Calculated properties

crystal  space group  theory  result
tetragonal Mg30MnTiO32  P4/mmm  r2SCAN+U  μ_0M_s 0.058 T
Ba2Ag3Zn2  C2/m  r2SCAN meta-GGA  worst-axis resistivity scaling figure of merit ρ0 × λ 23.8 ×10⁻¹⁶ Ω m²
cubic HfRhPdSn  F-43m  r2SCAN meta-GGA  optical dielectric constant (real part, 633 nm) 8.9; imaginary permittivity ε″ at 633 nm 11
monoclinic Y2ZnMnO6  P21/c  r2SCAN+U  K/μ 2.27; longitudinal sound velocity 7.10 km/s; transverse wave speed cT 3.74 km/s; average elastic wave velocity vm 4.18 km/s; T_Debye 560 K; amorphous limit of the lattice thermal conductivity 1.6 W m-1 K-1